a-InGaZnO4 cooled at a rate of 3 × 10¹² K/s, Ga atom (bonded to 4 O; 3.42 Å from the defect) at an O vacancy holding two H (charge 0; as two H on metals; the missing O was bonded to 2 In and 1 Ga; nearest metals Ga at 1.9 Å, In at 2.0 Å, In at 2.5 Å, Zn at 3.1 Å and Ga at 3.4 Å)
functional: LAK on r2SCAN geometries
remark: such values missed their lab check; a learned potential made the glass; the sign means little, as η is near 1
⁷¹Ga quadrupolar coupling constant C_Q: -16.8 MHz